TlBa₂TaO₆ [I4/m, no. 87], temperature: 300 by Boltzmann equation in PET-MAD, on a structure that the potential relaxed and DFT didn't => coherence (tunnelling) conductivity normalised to total κ_L at 300 K (BTE, MLIP force constants) 23 %, 4ph share of the total scattering rate of heat-carrying phonons at 300 K (phonon BTE with an ML potential) 15 %, phonon mean free path at 50% cumulative lattice thermal conductivity at 300 K (BTE, machine-learning potential) 2.5 nm
ScIn₂Ga₃O₉ [P6₃cm, no. 185], temperature: 300 by Boltzmann equation in PET-MAD, on a structure that the potential relaxed and DFT didn't => coherence (tunnelling) conductivity normalised to total κ_L at 300 K (BTE, MLIP force constants) 5 %, 4ph share of the total scattering rate of heat-carrying phonons at 300 K (phonon BTE with an ML potential) 4 %, phonon mean free path at 50% cumulative lattice thermal conductivity at 300 K (BTE, machine-learning potential) 64.4 nm
K₂BaSnTe₄ [I4̄2m, no. 121], temperature: 300 by Boltzmann equation in PET-OMAD, on a structure that the potential relaxed and DFT didn't => coherence (tunnelling) conductivity normalised to total κ_L at 300 K (BTE, MLIP force constants) 22 %, 4ph share of the total scattering rate of heat-carrying phonons at 300 K (phonon BTE with an ML potential) 20 %, phonon mean free path at 50% cumulative lattice thermal conductivity at 300 K (BTE, machine-learning potential) 4.2 nm
Zr₂N₂Se [P6₃/mmc, no. 194], temperature: 300 by Boltzmann equation in PET-MAD, on a structure that the potential relaxed and DFT didn't => coherence (tunnelling) conductivity normalised to total κ_L at 300 K (BTE, MLIP force constants) 1 %, 4ph share of the total scattering rate of heat-carrying phonons at 300 K (phonon BTE with an ML potential) 6 %, phonon mean free path at 50% cumulative lattice thermal conductivity at 300 K (BTE, machine-learning potential) 35.1 nm
tolovkite (IrSbS) [P2₁3, no. 198], temperature: 300 by Boltzmann equation in PET-MAD, on a structure that the potential relaxed and DFT didn't => coherence (tunnelling) conductivity normalised to total κ_L at 300 K (BTE, MLIP force constants) 0.0 %, 4ph share of the total scattering rate of heat-carrying phonons at 300 K (phonon BTE with an ML potential) 4 %, phonon mean free path at 50% cumulative lattice thermal conductivity at 300 K (BTE, machine-learning potential) 134.6 nm
Ca₄HgO₅ [R3̄m, no. 166], temperature: 300 by Boltzmann equation in PET-MAD, on a structure that the potential relaxed and DFT didn't => coherence (tunnelling) conductivity normalised to total κ_L at 300 K (BTE, MLIP force constants) 5 %, 4ph share of the total scattering rate of heat-carrying phonons at 300 K (phonon BTE with an ML potential) 7 %, phonon mean free path at 50% cumulative lattice thermal conductivity at 300 K (BTE, machine-learning potential) 17.6 nm
CuGaGeS₄ [I4̄, no. 82], temperature: 300 by Boltzmann equation in PET-MAD, on a structure that the potential relaxed and DFT didn't => coherence (tunnelling) conductivity normalised to total κ_L at 300 K (BTE, MLIP force constants) 1 %, 4ph share of the total scattering rate of heat-carrying phonons at 300 K (phonon BTE with an ML potential) 10 %, phonon mean free path at 50% cumulative lattice thermal conductivity at 300 K (BTE, machine-learning potential) 98.2 nm
marcasite-type osmium ditelluride, temperature: 300, grain: 50 by Boltzmann equation in PET-MAD, on a structure that the potential relaxed and DFT didn't => coherence (tunnelling) conductivity normalised to total κ_L at 300 K (BTE, MLIP force constants) 0.0 %, 4ph share of the total scattering rate of heat-carrying phonons at 300 K (phonon BTE with an ML potential) 5 %, phonon mean free path at 50% cumulative lattice thermal conductivity at 300 K (BTE, machine-learning potential) 73.0 nm, direction-averaged κ_L for 50 nm grains at 300 K from the phonon BTE with an MLIP 9.53 W/m·K
Sr2GeSe4 [Ama2], temperature: 300 by Boltzmann equation in PET-MAD, on a structure that the potential relaxed and DFT didn't => coherence (tunnelling) conductivity normalised to total κ_L at 300 K (BTE, MLIP force constants) 48 %, 4ph share of the total scattering rate of heat-carrying phonons at 300 K (phonon BTE with an ML potential) 14 %, phonon mean free path at 50% cumulative lattice thermal conductivity at 300 K (BTE, machine-learning potential) 1.3 nm
ZrSn2O6 [Pnnm], temperature: 300, grain: 20 by Boltzmann equation in PET-MAD, on a structure that the potential relaxed and DFT didn't => coherence (tunnelling) conductivity normalised to total κ_L at 300 K (BTE, MLIP force constants) 3 %, 4ph share of the total scattering rate of heat-carrying phonons at 300 K (phonon BTE with an ML potential) 4 %, phonon mean free path at 50% cumulative lattice thermal conductivity at 300 K (BTE, machine-learning potential) 64.2 nm, direction-averaged κ_L for 20 nm grains at 300 K from the phonon BTE with an MLIP 8.54 W/m·K
BeSc₂S₄ [Fd3̄m, no. 227], temperature: 300, grain: 50 by Boltzmann equation in PET-MAD, on a structure that the potential relaxed and DFT didn't => coherence (tunnelling) conductivity normalised to total κ_L at 300 K (BTE, MLIP force constants) 2 %, 4ph share of the total scattering rate of heat-carrying phonons at 300 K (phonon BTE with an ML potential) 4 %, phonon mean free path at 50% cumulative lattice thermal conductivity at 300 K (BTE, machine-learning potential) 56.0 nm, direction-averaged κ_L for 50 nm grains at 300 K from the phonon BTE with an MLIP 5.61 W/m·K
BaB₂S₄ [P4/nbm, no. 125], temperature: 300 by Boltzmann equation in PET-MAD, on a structure that the potential relaxed and DFT didn't => coherence (tunnelling) conductivity normalised to total κ_L at 300 K (BTE, MLIP force constants) 2 %, 4ph share of the total scattering rate of heat-carrying phonons at 300 K (phonon BTE with an ML potential) 5 %, phonon mean free path at 50% cumulative lattice thermal conductivity at 300 K (BTE, machine-learning potential) 21.9 nm
Na₂AgSb [Cmcm, no. 63], temperature: 300 by Boltzmann equation in PET-MAD, on a structure that the potential relaxed and DFT didn't => coherence (tunnelling) conductivity normalised to total κ_L at 300 K (BTE, MLIP force constants) 9 %, 4ph share of the total scattering rate of heat-carrying phonons at 300 K (phonon BTE with an ML potential) 12 %, phonon mean free path at 50% cumulative lattice thermal conductivity at 300 K (BTE, machine-learning potential) 17.2 nm
SmThN₂Br [P3m1, no. 156], temperature: 300 by Boltzmann equation in PET-OMat, on a structure that the potential relaxed and DFT didn't => coherence (tunnelling) conductivity normalised to total κ_L at 300 K (BTE, MLIP force constants) 1 %, 4ph share of the total scattering rate of heat-carrying phonons at 300 K (phonon BTE with an ML potential) 16 %, phonon mean free path at 50% cumulative lattice thermal conductivity at 300 K (BTE, machine-learning potential) 32.4 nm
RaPtF6 [R-3], temperature: 300 by Boltzmann equation in PET-MAD, on a structure that the potential relaxed and DFT didn't => coherence (tunnelling) conductivity normalised to total κ_L at 300 K (BTE, MLIP force constants) 7 %, 4ph share of the total scattering rate of heat-carrying phonons at 300 K (phonon BTE with an ML potential) 12 %, phonon mean free path at 50% cumulative lattice thermal conductivity at 300 K (BTE, machine-learning potential) 11.9 nm
KCaBi [P4/nmm, no. 129], temperature: 300 by Boltzmann equation in PET-MAD, on a structure that the potential relaxed and DFT didn't => coherence (tunnelling) conductivity normalised to total κ_L at 300 K (BTE, MLIP force constants) 3 %, 4ph share of the total scattering rate of heat-carrying phonons at 300 K (phonon BTE with an ML potential) 11 %, phonon mean free path at 50% cumulative lattice thermal conductivity at 300 K (BTE, machine-learning potential) 16.7 nm